Calculated properties

| compound | space group | functional | N(EF) [per eV per atom] |
|---|---|---|---|
| Ca1 Cu1 Sr1 Te3 | No. 63 | r2SCAN+rVV10 | 0.54 |
| In3 Zr5 | No. 69 | r²SCAN | 0.81 |
| Pd1 Sn1 | No. 194 | r²SCAN | 0.45 |
| Ca2ScPd5Zn2 | P4/mbm | r²SCAN | 0.36 |
| Ca5Sb3 | P63/mcm | r2SCAN+rVV10 | 0.093 |
| La1 Ni4 Pd1 | No. 65 | r²SCAN | 0.77 |
| ScHfAu6 | C2/m | r²SCAN | 0.39 |
| W1 Zn3 Zr4 | No. 123 | r²SCAN | 0.59 |
| Al1 Ga2 Zn8 | No. 12 | r²SCAN | 0.24 |
| Al3 Cu3 Sc2 Zr1 | No. 38 | r²SCAN | 0.50 |
| Au1 P4 Sn5 | No. 139 | r²SCAN | 0.39 |
| Cd3 Cs2 F12 Sc1 | No. 166 | r²SCAN | 0.12 |
| Ca2 Rh2 Zn1 | No. 15 | r²SCAN | 0.49 |
| N6 Sr3 Th2 U1 | No. 12 | r²SCAN | 0.28 |
| Ba2 Pd2 Si1 | No. 43 | r²SCAN | 0.10 |
| Ag2 Ga1 Mg1 Zn1 | No. 156 | r²SCAN | 0.25 |
| Nb12In3Ga | Pmmm | r²SCAN | 1.38 |
| Al7 Y3 Zn4 | No. 12 | r²SCAN | 0.38 |
| La5IrGe2N | Cmc21 | r²SCAN | 0.58 |
| Ba2 Ge1 Pt4 Sn3 | No. 115 | r²SCAN | 0.47 |
| La1 Nb1 Ru2 Ta1 | No. 119 | r²SCAN | 0.73 |
| Al3 La9 N2 | No. 164 | r²SCAN | 0.60 |
| Y6GeSe4 | Cmcm | r2SCAN+rVV10 | 0.53 |
| Pt1 Si1 Ta4 | No. 124 | r²SCAN | 0.87 |